Computed values

## CoRhPt2 [Cmmm]
DFT (r2SCAN) results
interband contribution to ε2 at 0.5 eV: 93
interband contribution to ε2 at 0.75 eV: 69
interband contribution to ε2 at 1 eV: 49
interband contribution to ε2 at 1.25 eV: 47
interband contribution to ε2 at 1.5 eV: 40
interband contribution to ε2 at 2 eV: 26

## ScCuZn3 [P21/m, No. 11]
DFT (r2SCAN) results
interband contribution to ε2 at 3 eV: 14
interband contribution to ε2 at 5 eV: 6.6

## HfNiCuAl [F-43m, No. 216]
DFT (r2SCAN) results
interband contribution to ε2 at 3 eV: 14
interband contribution to ε2 at 5 eV: 13

## CaPdBN [P4/nmm, No. 129]
DFT (r2SCAN) results
interband contribution to ε2 at 3 eV: 11
interband contribution to ε2 at 5 eV: 4.2

## ω-Nb [P6/mmm]
DFT (r2SCAN) results
interband contribution to ε2 at 0.5 eV: 78
interband contribution to ε2 at 0.75 eV: 53
interband contribution to ε2 at 1 eV: 50
interband contribution to ε2 at 1.25 eV: 55
interband contribution to ε2 at 1.5 eV: 41
interband contribution to ε2 at 2 eV: 32

## Ba2Au3Sn4Bi [P-4m2, No. 115]
DFT (r2SCAN) results
interband contribution to ε2 at 3 eV: 12
interband contribution to ε2 at 5 eV: 5.9

## Ag6GaSn [P4/mmm]
DFT (r2SCAN) results
interband contribution to ε2 at 3 eV: 8.2
interband contribution to ε2 at 5 eV: 3.9

## Pd6Bi2Te [Immm]
DFT (r2SCAN) results
interband contribution to ε2 at 0.5 eV: 87
interband contribution to ε2 at 0.75 eV: 50
interband contribution to ε2 at 1 eV: 29
interband contribution to ε2 at 1.25 eV: 17
interband contribution to ε2 at 1.5 eV: 15
interband contribution to ε2 at 2 eV: 16

## YZn9In2 [R-3m]
DFT (r2SCAN) results
interband contribution to ε2 at 3 eV: 15
interband contribution to ε2 at 5 eV: 2.8

## ScZrNi2 [Amm2, No. 38]
DFT (r2SCAN) results
interband contribution to ε2 at 0.5 eV: 81
interband contribution to ε2 at 0.75 eV: 55
interband contribution to ε2 at 1 eV: 32
interband contribution to ε2 at 1.25 eV: 24
interband contribution to ε2 at 1.5 eV: 23
interband contribution to ε2 at 2 eV: 22

## HfRhPtIn [F-43m, No. 216]
DFT (r2SCAN) results
interband contribution to ε2 at 0.5 eV: 32
interband contribution to ε2 at 0.75 eV: 32
interband contribution to ε2 at 1 eV: 40
interband contribution to ε2 at 1.25 eV: 20
interband contribution to ε2 at 1.5 eV: 11
interband contribution to ε2 at 2 eV: 6.3

## ZnGa4Al4 [I4/mmm, No. 139]
DFT (r2SCAN) results
interband contribution to ε2 at 0.5 eV: 300
interband contribution to ε2 at 0.75 eV: 91
interband contribution to ε2 at 1 eV: 48
interband contribution to ε2 at 1.25 eV: 42
interband contribution to ε2 at 1.5 eV: 36
interband contribution to ε2 at 2 eV: 21

## TaV2Mn3 [P4/mmm, No. 123]
DFT (r2SCAN) results
interband contribution to ε2 at 0.5 eV: 76
interband contribution to ε2 at 0.75 eV: 54
interband contribution to ε2 at 1 eV: 34
interband contribution to ε2 at 1.25 eV: 32
interband contribution to ε2 at 1.5 eV: 33
interband contribution to ε2 at 2 eV: 26

## Ca2Ag2In3 [C2/m, No. 12]
DFT (r2SCAN) results
interband contribution to ε2 at 3 eV: 8.5
interband contribution to ε2 at 5 eV: 3.9

## TiNi6Sn [P4/mmm, No. 123]
DFT (r2SCAN) results
interband contribution to ε2 at 0.5 eV: 18
interband contribution to ε2 at 0.75 eV: 52
interband contribution to ε2 at 1 eV: 83
interband contribution to ε2 at 1.25 eV: 54
interband contribution to ε2 at 1.5 eV: 57
interband contribution to ε2 at 2 eV: 27

## Y3PdAg2 [P4/mmm, No. 123]
DFT (r2SCAN) results
interband contribution to ε2 at 3 eV: 4.9
interband contribution to ε2 at 5 eV: 7.4